Simulation summary

We ran PBEsol on S diffusion along the Σ7 (21-30)[0001] symmetric tilt grain boundary in hcp Ru (remark: the same calculation in r2SCAN missed its lab check; may depend on the cell's width) and found that its activation energy for migration of the S interstitial or interstitialcy along [45̄10] is 3.36 eV.
We ran DD-r2SCAN on a substitutional chromium impurity at the magnesium site in magnesium monoxide (space group Fm3̄m) (net spin 2 μB at charge +2 and 3 μB at charge +1) (remark: the carrier changes its orbital on the way; from an extrapolated curve; such barriers missed their lab check, and real ones can be far lower) and found that its classical hole capture barrier at charge +1 from the configuration coordinate diagram is 0.01 eV.
We ran harmonic transition-state theory on rev-vdW-DF2 on the surface reaction TaBr₅* → TaBr₄* + Br* over Al-terminated Al₃Ta(110) with a preadsorbed Br density of 7.2 per nm² (1.4 nm² cell) (remark: this method missed its lab check on clean surfaces' barriers; the surface itself rearranges; the layer has a lower arrangement that the search missed; the layer rearranges into a higher form than its reference, and a lower one may exist; may include a further rebuilding of the surface; only an estimate, as no saddle converged; may be too fast, as any rise to the separated fragments isn't counted) and found that its log10 of the forward rate constant in s⁻¹ at 200 °C is 2.8, its log10 of the forward rate constant in s⁻¹ at 300 °C is 4.5 and its log10 of the forward rate constant in s⁻¹ at 400 °C is 5.7.
When gaseous Ga(OAc)3 (name: tris(acetato)gallium) is calculated with G0W0@ωB97X-D3(BJ)//ωB97X-D3(BJ) (remark: not checked against measurements), the binding energy of occupied level 14 counted down from the HOMO, degenerate levels counted once is 16.7 eV, the binding energy of occupied level 15 counted down from the HOMO, degenerate levels counted once is 17.1 eV, the binding energy of occupied level 16 counted down from the HOMO, degenerate levels counted once is 18.6 eV, the binding energy of occupied level 17 counted down from the HOMO, degenerate levels counted once is 19.2 eV, the binding energy of occupied level 18 counted down from the HOMO, degenerate levels counted once is 24.5 eV and the binding energy of occupied level 19 counted down from the HOMO, degenerate levels counted once is 24.6 eV.
We ran DD-PBE0 + transition-state theory with r2SCAN prefactors on oxygen vacancy in amorphous In–Ga–Zn–O (In:Ga:Zn = 5:1:6) (162-atom sample no. 3) (remark: a learned potential made the glass; not checked against measurements; corrected for the glass's own relaxation) and found that its log10 of the frequency factor D0 for diffusion in cm²/s, charge +2, 100–400 °C is -2.4.
We ran r2SCAN+rVV10 on polar orthorhombic HfO₂ (space group 29) with cation-site Be at 3.12% and compensating O vacancies on 1.56% of the O sublattice (clamped to the polar phase's (001) plane at -2% biaxial strain, in its own lowest orientation, one quasi-random Hf31BeO63 cell) (remark: not checked against measurements) and found that its short lattice constant of the pseudocubic cell is 4.932 Å, its second-longest pseudocubic lattice parameter is 5.127 Å and its largest pseudocubic lattice parameter is 5.245 Å.
We ran DD-r2SCAN on a carbon-on-silicon antisite paired with a substitutional nitrogen impurity at the carbon site in 4H-carborundum (space group P6₃mc) (in its lowest form at each charge) (remark: not checked against measurements) and found that its transition level ε(0/-1) measured from the VBM is 3.03 eV, its pressure coefficient of the (0/-1) transition level relative to the valence band maximum is 2 meV/GPa and its pressure derivative of the (0/-1) level depth below the conduction-band minimum is 1 meV/GPa.
We ran r2SCAN on a substitutional niobium impurity at the tungsten site paired with a hydrogen interstitial in 2H-tungsten(IV) sulfide (2H polytype, at the measured lattice, charge 0, C2v symmetry, local vibrational mode: the 3rd highest of 5) and found that its H→D isotope shift of the defect's harmonic vibrational frequency is -208.5 cm⁻¹ and its H/D wavenumber ratio in the harmonic approximation on deuteration of the defect is 1.378.
When a Si dangling bond (backed by three Si, a centre of the Pb family) with added SH near the interface of Si4O5N2 on Si(001) (0.9 Å into the Si from interface 1) is calculated with HSE06 (remark: one site in one model; shallow levels aren't counted; a lower structure may be missing), the charge state stable for all Fermi levels in the Si band gap is 0.00 e.
We ran ωB97M-V/C-PCM//B3LYP-D4 on the aqueous cleavage of the Si-Si bond of SiF2-Si on an edge of a ten-atom cage cut from silicon and capped with H, as on a (100) face (a cluster model of silicon) by acid hydrolysis with H3O⁺ (3 further explicit waters, etchant at 1 mol/L, associative path) (remark: this method missed its lab check; probably too high, as the hydronium must stay beside the bond) and found that its G(reactant complex) − G(separated reactants) at 25 °C is 46.6 kJ/mol, its ΔG for forming the first intermediate, an adduct, from the separate reactants at 25 °C is 81.2 kJ/mol, its Gibbs free energy of the second intermediate (adduct) relative to the separated reactants at 25 °C is 113.7 kJ/mol, its G_rel of intermediate 3 (bond cleaved, new substituent on the central atom, 25 °C, zero at isolated reactants) is 150.2 kJ/mol and its product-complex free energy at 25 °C, referenced to the free reactants is -38.1 kJ/mol.
When a Si atom (in C3H9Si; bonded to 3 C, and to 3 Cu of the surface) of the adsorbed product of the step SiHMe3 → SiMe3* + H* on bare Cu(111) (coverage 1.14 per nm²) is calculated with RPBE ΔSCF on r2SCAN+rVV10 geometries (remark: not checked against measurements; the product may have lower forms), the core-level Si 2p3/2 binding-energy shift (relative to Si bonded to H and 3 C in gaseous SiHMe3, after adding the adsorbate-free surface's work function) is -1.74 eV.
When a substitutional iron impurity at the gallium site paired with a substitutional zinc impurity at the gallium site in β-gallium sesquioxide (charge +1, spin 3/2, on the Ga site with 4 O at a mean 1.84 Å and the Ga site with 6 O at a mean 2.00 Å, about C1 symmetry, nucleus: Ga with 6 O at 1.91 to 2.16 Å, 3.09 Å from the atom with the most spin) is calculated with DD-PBE0 on HSE06 geometries (remark: the ground state is unsure; the isotropic part lacks core polarization), the ⁶⁹Ga isotropic hyperfine coupling is 9.14 MHz and the ⁶⁹Ga anisotropic hyperfine parameter b (A∥ = a + 2b) is 1.56 MHz.
We ran r2SCAN on an O atom (bonded to 2 In and 2 Zn; 2.58 Å from the defect) at interstitial H (charge -1; as H on metal; nearest metals Zn at 1.7 Å, Zn at 2.0 Å, In at 2.0 Å, In at 2.8 Å and Zn at 3.3 Å) in amorphous In-Zn oxide (In:Zn = 1:2) (remark: not checked against measurements; a learned potential made the glass; it may ionize in a larger cell; usually not the lowest form at this charge; without the cell's charged background, about 0.2 eV higher per unit of positive charge; with the core hole its sign may differ) and found that its O 1s binding energy shift in the initial-state approximation, relative to the O mean in the pristine film is -0.33 eV and its change in the atom's initial-state O 1s binding energy on introducing the defect is -0.25 eV.
We ran ωB97M-V//r2SCAN+rVV10 on the ligand transfer O* + SiF4 → O-SiF3* + F*, which hands F to a top Ti atom (originally bonded to 5 O) on clean rutile TiO₂(110) surface (1.15 nm² cell) (remark: not checked against measurements; sensitive to the slab's thickness) and found that its activation energy from the adsorbed state is 0.37 eV, its transition-state energy relative to the separated reactants is -0.31 eV, its barrier height for the reverse reaction is 1.38 eV and its effective barrier, defined as the largest rise from any state to a later state is 0.37 eV.
We ran HSE06 on an O vacancy near the interface of nitrided SiO2 on 4H-SiC(11-20) (2.6 Å into the amorphous SiO2 from interface 1, at a site bonded to 2 Si, Fermi level at the VBM of 4H-SiC, against O2 molecules) (remark: one site in one model; a charge may be bound only by the small cell; not checked against measurements) and found that its E_f (q = +1) is 6.60 eV.
We ran HSE06 (relaxed in HSE06) on hydrogen interstitial defect in a-Ga-Zn-O, Ga/Zn = 1/1 (162-atom sample no. 4, Fermi level at the conduction band minimum, against ½H2) (remark: a learned potential made the glass; the activation energy is too high, to judge by measurements; the highest saddle's energy is only estimated) and found that its combined formation (lowest) and long-range migration energy, E_f + Eb, in the +1 charge state is 0.87 eV.